formula	symmetry	case	functional	remark	result
sodium lanthanum telluride NaLaTe2	R3m, rhombohedral	-	WC	-	atomic volume 34.8 Å3/atom
Cs2KZrOH5	I4mm	-0.5% uniaxial strain along [100]	GGA-PBEsol	-	energy relative to the unstrained structure 0.048 meV/atom; uniaxial stress (tension positive) -0.155 GPa
intermetallic ZnPd2Cu	Fm-3m, cubic	-	MS0	-	average DOS within approximately ±0.2 eV of the Fermi level 0.166 states/eV per atom; ⟨vF⟩ 9.926 10⁵ m/s
WMo3S6Te2	P3m1, trigonal	+2.4% equibiaxial strain in (0001)	rVV10	without LO-TO splitting	ω_max(Γ) 412 cm-1
Pb3Sn3S4Se2	P3m1, trigonal	uniaxial [0001] strain of -1%	PET-OMat-S (machine-learned potential)	without LO-TO splitting	ω_max(Γ) 220 cm-1
intermetallic Cu2ZnAl	Fm-3m, cubic	in the Ir2ZnAl lattice	HSE	-	average DOS within approximately ±0.2 eV of the Fermi level 0.150 states/eV per atom
Cd4S2SeTe	I-42m, tetragonal	-	AM05	doubtful: it includes the strain energy of another functional's geometry	formation energy -0.51 eV per atom
cesium lithium mercury fluoride CsLiHgF6	P3m1, trigonal	-	DFT-LDA	doubtful: the average over energy may be far from the value at the Fermi level itself, and can even change the other way	average DOS within approximately ±0.2 eV of the Fermi level 0.849 states/eV per atom